At the SevenNet-l3i5 (machine-learned potential) level, HfRhPtPd (Pmmm) shows a G_VRH of 66.28 GPa, an E_VRH of 179.7 GPa, a Poisson's ratio (Hill) of 0.356, a polycrystalline longitudinal sound velocity of 4.434 km/s, a vt (polycrystal) of 2.099 km/s and an elastic-constant Debye temperature TD of 278.5 K.